{"compound": "Nb4B2SnGe", "space_group": "P-6m2", "method": "DFT-r2SCAN", "cell length a [Å]": 3.313, "unit-cell edge length c [Å]": 13.19}
{"compound": "Ba1 Bi2", "space_group": "I4_1/amd", "method": "DFT-PBEsol", "cell length a [Å]": 6.665, "unit-cell edge length c [Å]": 9.482, "density [g/cm3]": 8.756, "mean NN distance [Å]": 3.525, "avg. distance from Bi to its 6 NNs [Å]": 3.339}